Calculated properties

compound & space group & system & functional & remark & energy of the pair relative to the two isolated defects [eV] \\
\hline
Ti2V13W12 & Cm & far pair & HSE06 & doubtful: it includes the strain energy of another functional's geometry & -0.262 \\
In$_{2}$Ta$_{2}$CO$_{7}$ & P-1, #2 & small pair separation & CHGNet 0.3.0+D3(BJ) (machine-learned potential) & - & -5.522 \\
Mn$_{2}$NiPd$_{9}$Ga$_{2}$ & Cm, #8 & far configuration & PBEsol & doubtful & 0.047 \\
Mg$_{5}$PbNb$_{2}$Ir$_{8}$ & Fmm2, #42 & small pair separation & r²SCAN & doubtful & 0.839 \\